Calculated properties

gas-phase dissociative ionization e⁻ + Pt(OH)(hfac) → Pt(hfac) + OH⁺ + 2 e⁻, hfac: hexafluoroacetylacetonato by r2SCAN-D4//ωB97X-D3(BJ) (remark: not checked against measurements) → thermochemical reaction threshold ΔE(0 K) 16.65 eV
gas-phase dissociative electron attachment e⁻ + PtMe3(NH2) → PtMe2(NH2)⁻ + CH3 by ωB97M-V//ωB97X-D3(BJ) (remark: not checked against measurements) → thermochemical reaction threshold ΔE(0 K) -0.08 eV
gas-phase dissociative ionization e⁻ + Ti(OMe)4(AsH3) → Ti(OMe)4⁺ + AsH3 + 2 e⁻ by B2GP-PLYP-D3(BJ)//ωB97X-D3(BJ) (remark: not checked against measurements) → thermochemical reaction threshold ΔE(0 K) 8.98 eV
the gas-phase dissociative electron attachment e⁻ + NbF5(SMe2) → NbF4(SMe2) + F⁻ by B2GP-PLYP-D3(BJ)//ωB97X-D3(BJ) (remark: not checked against measurements) → thermochemical reaction threshold ΔE(0 K) 2.03 eV
gas-phase dissociative ionization e⁻ + La(OH)(OEt)2 → La(OH)(OEt) + OEt⁺ (rearranged) + 2 e⁻ by CCSD(T)//ωB97X-D3(BJ) (remark: not checked against measurements) → thermochemical reaction threshold ΔE(0 K) 10.99 eV
gas-phase dissociative ionization e⁻ + SbCl3(SMe2) → SbCl3 + Me2S⁺ + 2 e⁻ by PBE0-D3(BJ)//ωB97X-D3(BJ) (remark: not checked against measurements) → thermochemical reaction threshold ΔE(0 K) 8.92 eV
gas-phase ion-pair formation e⁻ + NbF4(OiPr) → NbF4⁻ + OiPr⁺ (rearranged) + e⁻ by B2GP-PLYP-D3(BJ)//ωB97X-D3(BJ) (remark: not checked against measurements) → thermochemical reaction threshold ΔE(0 K) 8.22 eV
gas-phase dissociative ionization e⁻ + SiCl3(NEtMe) → SiCl2(NEtMe)⁺ + Cl + 2 e⁻ by CCSD(T)//ωB97X-D3(BJ) (remark: not checked against measurements) → thermochemical reaction threshold ΔE(0 K) 11.28 eV
gas-phase dissociative electron attachment e⁻ + SbCl3(SMe2) → SbCl2(SMe2)⁻ (as loosely held pieces) + Cl by B2GP-PLYP-D3(BJ)//ωB97X-D3(BJ) (remark: not checked against measurements; a ground state's spin is unsure) → thermochemical reaction threshold ΔE(0 K) 1.61 eV
gas-phase dissociative electron attachment e⁻ + SeMe(NHtBu) → Se(NHtBu) + CH3⁻ by r2SCAN-D4//ωB97X-D3(BJ) (remark: not checked against measurements) → thermochemical reaction threshold ΔE(0 K) 2.17 eV
the gas-phase dissociative ionization e⁻ + SeMe(NiPr2) → Se(NiPr2) + CH3⁺ + 2 e⁻ by CCSD(T)//ωB97X-D3(BJ) (remark: not checked against measurements) → thermochemical reaction threshold ΔE(0 K) 11.94 eV
the gas-phase ion-pair formation e⁻ + BCl2(NEt2) → BCl2⁻ + NEt2⁺ (rearranged) + e⁻ by CCSD(T)//ωB97X-D3(BJ) (remark: not checked against measurements) → thermochemical reaction threshold ΔE(0 K) 9.10 eV
gas-phase dissociative ionization e⁻ + ZrF3(NMe2) → ZrF3 + NMe2⁺ (rearranged) + 2 e⁻ by CCSD(T)//ωB97X-D3(BJ) (remark: not checked against measurements) → thermochemical reaction threshold ΔE(0 K) 9.70 eV
the gas-phase dissociative ionization e⁻ + TiCl3(SMe) → TiCl3 + SMe⁺ (rearranged) + 2 e⁻ by ωB97M-V//ωB97X-D3(BJ) (remark: not checked against measurements; unsure, as CCSD(T) disagrees) → thermochemical reaction threshold ΔE(0 K) 10.28 eV
the gas-phase dissociative ionization e⁻ + Sc(NH2)(NEtMe)2 → Sc(NH2)(NEtMe)⁺ (rearranged) + NEtMe + 2 e⁻ by r2SCAN-D4//ωB97X-D3(BJ) (remark: not checked against measurements) → thermochemical reaction threshold ΔE(0 K) 8.69 eV
gas-phase dissociative electron attachment e⁻ + LaH(OEt)2 → LaH(OEt)⁻ + OEt by B2GP-PLYP-D3(BJ)//ωB97X-D3(BJ) (remark: not checked against measurements; a structure keeps a stray imaginary mode) → thermochemical reaction threshold ΔE(0 K) 4.12 eV
the gas-phase dissociative electron attachment e⁻ + Se(tBu)2 → Se(tBu)⁻ + tBu by CCSD(T)//ωB97X-D3(BJ) (remark: not checked against measurements) → thermochemical reaction threshold ΔE(0 K) 0.51 eV
the gas-phase dissociative ionization e⁻ + Zn(SMe) → Zn + SMe⁺ (rearranged) + 2 e⁻ by ωB97M-V//ωB97X-D3(BJ) (remark: not checked against measurements) → thermochemical reaction threshold ΔE(0 K) 8.76 eV
gas-phase ion-pair formation e⁻ + PdCl2(cod) → PdCl2⁻ + cod⁺ + e⁻, cod: 1,5-cyclooctadiene by PBE0-D3(BJ)//ωB97X-D3(BJ) (remark: not checked against measurements) → thermochemical reaction threshold ΔE(0 K) 7.12 eV
dissociative electron attachment to gas-phase ZrCl3(OAc) yielding Cl⁻ and ZrCl2(OAc) by CCSD(T)//ωB97X-D3(BJ) (remark: not checked against measurements) → thermochemical reaction threshold ΔE(0 K) 1.22 eV
gas-phase ion-pair formation e⁻ + Sb(OH)(OiPr)2 → Sb(OiPr)2⁺ + OH⁻ + e⁻ by PBE0-D3(BJ)//ωB97X-D3(BJ) (remark: not checked against measurements) → thermochemical reaction threshold ΔE(0 K) 8.81 eV
the gas-phase ion-pair formation e⁻ + CoFCl(tmeda) → CoCl(tmeda)⁺ + F⁻ + e⁻, tmeda: tetramethylethylenediamine by r2SCAN-D4//ωB97X-D3(BJ) (remark: not checked against measurements) → thermochemical reaction threshold ΔE(0 K) 7.29 eV
the gas-phase dissociative electron attachment e⁻ + MoCl(PMe3) → Mo(PMe3)⁻ (as loosely held pieces) + Cl by r2SCAN-D4//ωB97X-D3(BJ) (remark: not checked against measurements) → thermochemical reaction threshold ΔE(0 K) 4.94 eV
gas-phase dissociative ionization e⁻ + GaMe2(iPr-amd) → GaMe(iPr-amd) + CH3⁺ + 2 e⁻, iPr-amd: N,N'-diisopropylacetamidinato by ωB97M-V//ωB97X-D3(BJ) (remark: not checked against measurements) → thermochemical reaction threshold ΔE(0 K) 13.10 eV
process e⁻ + Cr(CO)4(OH2) → Cr(CO)4⁻ + H2O (DEA, gas phase) by r2SCAN-D4//ωB97X-D3(BJ) (remark: not checked against measurements) → thermochemical reaction threshold ΔE(0 K) -0.92 eV
gas-phase dissociative ionization e⁻ + La(NEtMe)2(OH) → La(NEtMe)2 + OH⁺ + 2 e⁻ by r2SCAN-D4//ωB97X-D3(BJ) (remark: not checked against measurements) → thermochemical reaction threshold ΔE(0 K) 18.09 eV
gas-phase dissociative ionization e⁻ + YH(OiPr)2 → Y(OiPr)2⁺ + H + 2 e⁻ by PBE0-D3(BJ)//ωB97X-D3(BJ) (remark: not checked against measurements) → thermochemical reaction threshold ΔE(0 K) 8.07 eV
the gas-phase dissociative electron attachment e⁻ + S(NEtMe)2 → S(NEtMe)⁻ + NEtMe by ωB97M-V//ωB97X-D3(BJ) (remark: not checked against measurements) → thermochemical reaction threshold ΔE(0 K) 0.81 eV
gas-phase dissociative electron attachment e⁻ + InMe2(NC4H8) → InMe(NC4H8)⁻ + CH3, ligand: pyrrolidino by CCSD(T)//ωB97X-D3(BJ) (remark: not checked against measurements) → thermochemical reaction threshold ΔE(0 K) 1.04 eV
gas-phase dissociative electron attachment e⁻ + Co(CO)2(NO)(NMe3) → Co(CO)2(NMe3) + NO⁻ by B2GP-PLYP-D3(BJ)//ωB97X-D3(BJ) (remark: not checked against measurements; spin-contaminated) → thermochemical reaction threshold ΔE(0 K) 2.15 eV
gas-phase dissociative ionization e⁻ + ZrCp(NMe2) → ZrCp + NMe2⁺ (rearranged) + 2 e⁻ by ωB97M-V//ωB97X-D3(BJ) (remark: not checked against measurements; a ground state's spin is unsure) → thermochemical reaction threshold ΔE(0 K) 9.57 eV
gas-phase dissociative ionization e⁻ + ZrCp(NMe2)2 → ZrCp(NMe2) + NMe2⁺ (rearranged) + 2 e⁻ by PBE0-D3(BJ)//ωB97X-D3(BJ) (remark: not checked against measurements) → thermochemical reaction threshold ΔE(0 K) 9.57 eV